Calculations on SrSnSe$_2$ [Pmc2$_1$] with WC yield an energy per atom referenced to the Cm structure of 8.39 meV per atom.